Calculated properties

According to WC, neutral antisite P on the Al sublattice (P_{Al}) in trigonal GaAlP2 (P3m1) (36-atom supercell, elemental reference states) (remark: doubtful: it includes the strain energy of another functional's geometry) has a defect formation energy of 2.83 eV.
According to PBEsol, neutral antisite Ni on the Co sublattice (Ni_{Co}) in orthorhombic Co2PtNi (Pmmm) (32-atom supercell, elemental reference states) has a defect formation energy of -0.02 eV.
According to LDA, a neutral S vacancy defect (Vac_{S}) (site 4 of 4) in trigonal InGa3S4 (P3m1) (32-atom supercell, elemental reference states) (remark: doubtful: it includes the strain energy of another functional's geometry) has a defect formation energy of 3.38 eV.
At the PBEsol level, a neutral B vacancy (site 1 of 2) in NbMoB4 (Pmmm) (24-atom cell, from the pure elements) shows a defect formation energy of 0.17 eV.